DFT results

crystal  system  functional  remark  Al segregation energy ΔE_seg (mid-film reference, negative when energetically preferred) [eV per Al]
freestanding HfO2 membrane with (001) faces and 6 cation layers, derived from the antipolar orthorhombic Pbca polymorph  indexed on a 10.0 × 5.2 × 5.0 Å cell, bare, doped with 2 Al for Hf and 1 O vacancy per 52 Å² cell, dopants in the second cation layer  r2SCAN+rVV10  this method missed its lab check; includes a move of the O vacancy to the surface; the doped film is only metastable with the dopants in the middle  -0.930
slab model of the monoclinic ZrO2 (001) surface (P21/c, free-standing, 6 cation layers)  2×1 cell, bare, doped with 2 Al for Zr and 1 O vacancy per 54 Å² cell, dopants in the second cation layer  r2SCAN+rVV10  this method missed its lab check; the doped film is only metastable with the dopants in the middle  -0.414
a free-standing (110) film of 6 cation layers cut from rutile (P42/mnm) TiO2  2×1 cell, bare, doped with 1 Al for Ti and 1 interstitial H per 38 Å² cell, dopants in the second cation layer  PBEsol on r2SCAN+rVV10 geometries  the same calculation in r2SCAN+rVV10 missed its lab check  -0.159